We ran hybrid DFT (HSE06) on AgCoRh6 in #123 (remark: not the ground state) and found that its electronic DOS in a window of about ±0.4 eV centered on the Fermi energy is 0.812 states/eV per atom and its maximum local spin moment is 2.484 μB.
When Ca3Zn2Ga in P-3m1 (+1% biaxial strain in the (10-10) plane) is calculated with DFT (r2SCAN), the electronic DOS in a window of about ±0.4 eV centered on the Fermi energy is 0.537 states/eV per atom, the elastic strain energy is 0.994 meV atom⁻¹ and the half-trace of the in-plane stress tensor (compression negative) is 0.787 GPa.
We ran DFT-PBEsol on As2BaCrCu in #119 (↑↑↓ spin order) and found that its electronic DOS in a window of about ±0.4 eV centered on the Fermi energy is 0.756 states/eV per atom, its spin polarization ratio near the Fermi energy is 7.71 %, its maximum local spin moment is 2.320 μB and its total energy with respect to the solution started from parallel spins is 207.4 meV per Cr atom.
When Ti8AsP3Sb4 in I4/mmm is calculated with DFT (r2SCAN), the electronic DOS in a window of about ±0.4 eV centered on the Fermi energy is 0.622 states/eV per atom.
We ran hybrid DFT (HSE06) on Pt5S3Se6Te in P3m1 and found that its electronic DOS in a window of about ±0.4 eV centered on the Fermi energy is 0.195 states/eV per atom.
We ran DFT-PBEsol on Ba3SrFe2Se9 in P3m1 (at 1.5 GPa) (remark: not the ground state) and found that its electronic DOS in a window of about ±0.4 eV centered on the Fermi energy is 0.699 states/eV per atom and its maximum local spin moment is 2.667 μB.
We ran LDA (VWN) on 1T-vanadium(IV) telluride (ferromagnetic order) and found that its electronic DOS in a window of about ±0.4 eV centered on the Fermi energy is 0.847 states/eV per atom, its spin polarization ratio near the Fermi energy is 2.12 % and its maximum local spin moment is 0.131 μB.
When Cu3GeTe2 in #194 (with the lattice vectors of Ni3GeTe2) is calculated with rev-vdW-DF2, the electronic DOS in a window of about ±0.4 eV centered on the Fermi energy is 0.393 states/eV per atom.
When BrHIIn in #156 is calculated with vdW-DF-C09, the electronic DOS in a window of about ±0.4 eV centered on the Fermi energy is 0.373 states/eV per atom.
We ran hybrid DFT (HSE06) on HfMoN6Zr4 in #12 and found that its electronic DOS in a window of about ±0.4 eV centered on the Fermi energy is 0.225 states/eV per atom.
When Ge2Nb3SiV3 in #189 (ferromagnetic order) is calculated with AM05, the electronic DOS in a window of about ±0.4 eV centered on the Fermi energy is 0.819 states/eV per atom, the spin polarization ratio near the Fermi energy is -11.23 % and the maximum local spin moment is 0.870 μB.
When Al6Co2IrRh2Ru in #25 (Pmm2 configuration, 17% heteroatomic pairs) is calculated with DFT (r2SCAN), the electronic DOS in a window of about ±0.4 eV centered on the Fermi energy is 0.246 states/eV per atom, the spin polarization ratio near the Fermi energy is 8.08 %, the maximum local spin moment is 0.619 μB and the E − E(Pmm2 order, 33% unlike pairs) is -7.535 meV atom⁻¹.
When Ir3Mo in #63 is calculated with vdW-DF2, the electronic DOS in a window of about ±0.4 eV centered on the Fermi energy is 0.652 states/eV per atom.
When TiOF (titanium(III) oxyfluoride) in #92 is calculated with OFR2, the electronic DOS in a window of about ±0.4 eV centered on the Fermi energy is 0.532 states/eV per atom, the spin polarization ratio near the Fermi energy is 92.30 % and the maximum local spin moment is 0.908 μB.
We ran hybrid DFT (HSE06) on AuCrTe4 in #10 and found that its electronic DOS in a window of about ±0.4 eV centered on the Fermi energy is 0.199 states/eV per atom and its maximum local spin moment is 3.258 μB.
We ran DFT (r2SCAN) on Mo8TiV3 in #115 and found that its electronic DOS in a window of about ±0.4 eV centered on the Fermi energy is 0.931 states/eV per atom, its spin polarization ratio near the Fermi energy is 31.24 % and its maximum local spin moment is 1.261 μB.
When AsB4Ga3N6 in #160 (with the lattice vectors of Al3B4N6As) is calculated with OFR2, the electronic DOS in a window of about ±0.4 eV centered on the Fermi energy is 0.041 states/eV per atom.
We ran rev-vdW-DF2 on N3V2W in #143 and found that its electronic DOS in a window of about ±0.4 eV centered on the Fermi energy is 0.618 states/eV per atom.
When Au4CrTa7 in #107 is calculated with v2-sregTM, the electronic DOS in a window of about ±0.4 eV centered on the Fermi energy is 0.604 states/eV per atom.
We ran HISS+SOC on Ga2GeIr4SiSr4 in #107 and found that its electronic DOS in a window of about ±0.4 eV centered on the Fermi energy is 0.396 states/eV per atom.
We ran hybrid DFT (HSE06) on CeCuHf2N4 in #63 (ε_biax = +0.8% in the (001) plane) and found that its electronic DOS in a window of about ±0.4 eV centered on the Fermi energy is 0.102 states/eV per atom, its spin polarization ratio near the Fermi energy is 52.61 % and its maximum local spin moment is 0.778 μB.
When IrOs3Ta12 in #139 is calculated with vdW-DF-cx, the electronic DOS in a window of about ±0.4 eV centered on the Fermi energy is 0.575 states/eV per atom.
We ran HSE06+D3(BJ) on NbSSe7Sn3 in #156 and found that its electronic DOS in a window of about ±0.4 eV centered on the Fermi energy is 0.150 states/eV per atom.
When MnPd4Pt in #12 ((001)-plane biaxial strain: +3%, cell clamped out of plane) is calculated with hybrid DFT (HSE06), the electronic DOS in a window of about ±0.4 eV centered on the Fermi energy is 0.600 states/eV per atom, the spin polarization ratio near the Fermi energy is -35.51 % and the maximum local spin moment is 4.543 μB.
When BCIr2 in #187 is calculated with HSEsol (remark: doubtful: the average over energy may be far from the value at the Fermi level itself, and can even change the other way), the electronic DOS in a window of about ±0.4 eV centered on the Fermi energy is 0.306 states/eV per atom.
When Cr4V3 in #148 (uniaxially strained by +1% along [0001]) is calculated with DFT-PBEsol, the electronic DOS in a window of about ±0.4 eV centered on the Fermi energy is 0.856 states/eV per atom, the elastic strain energy is 0.562 meV atom⁻¹ and the longitudinal stress in uniaxial tension (+) or compression (−) is 1.458 GPa.
We ran DFT-PBEsol on CGe5Si8 in #160 (ε_biax = -1% in the (0001) plane) and found that its electronic DOS in a window of about ±0.4 eV centered on the Fermi energy is 0.095 states/eV per atom, its elastic strain energy is 2.519 meV atom⁻¹ and its half-trace of the in-plane stress tensor (compression negative) is -1.998 GPa.
When Ge5Rh10Si in #6 is calculated with hybrid DFT (HSE06), the electronic DOS in a window of about ±0.4 eV centered on the Fermi energy is 0.377 states/eV per atom.
When RuS3Yb in #62 is calculated with r2SCAN+rVV10 (remark: doubtful: the cells may be in different spin or electronic states, so their differences needn't come from the stated change), the electronic DOS in a window of about ±0.4 eV centered on the Fermi energy is 2.265 states/eV per atom.
We ran DFT-PBEsol on Ta2Ni3PdAu2 in Ibam (Ibam order with 50% unlike pairs) and found that its electronic DOS in a window of about ±0.4 eV centered on the Fermi energy is 0.721 states/eV per atom, its G_VRH is 68.07 GPa, its modulus of elasticity (Hill average) is 185.9 GPa, its highest phonon frequency at q = 0 for the cell used in the calculation is 224.6 cm⁻¹, its energy relative to the C222 ordering is -5.871 meV atom⁻¹ and its Poisson's ratio ν_H in the Hill approximation is 0.366.
When Ag12InSn2 in #87 is calculated with TM, the electronic DOS in a window of about ±0.4 eV centered on the Fermi energy is 0.274 states/eV per atom.
When Co4Ga2MnV in #160 (R3m configuration, 25% heteroatomic pairs) is calculated with DFT (r2SCAN), the electronic DOS in a window of about ±0.4 eV centered on the Fermi energy is 0.514 states/eV per atom, the spin polarization ratio near the Fermi energy is 32.34 %, the maximum local spin moment is 3.392 μB and the E − E(R-3m order, 100% unlike pairs) is 61.09 meV atom⁻¹.